DFT results

When Sn incorporated on the Bi sublattice (SnBi) in Cu2BiO4 (C2/c) (1 in every 4 substituted) is calculated with r2SCAN meta-GGA, the substitutional energy is -1.28 eV.
When Zr5SSe9 (Cm) is calculated with r2SCAN+rVV10, the calculated band gap is 0.59 eV.